DFT results

Q: What does DFT (r2SCAN) give for Pt2Cu4Zn (C2/m, monoclinic)?
A: The volume is 12.9 Å³/atom.

Q: What does DFT (r2SCAN) give for Ho6WN6F6 (R-3)?
A: The bulk modulus is 98 GPa.